DFT results

[r²SCAN] LaIr3B2 in P6/mmm: mean interband ε″ (800–2500 nm) = 23
[r²SCAN] tetragonal ordered Hg0.5Zn0.5O in I-42d, tetragonal: mean Bader atomic volume of mercury = 20.5 Å3, mean Bader atomic volume of zinc = 10.6 Å3, mean Bader atomic volume of oxygen = 13.2 Å3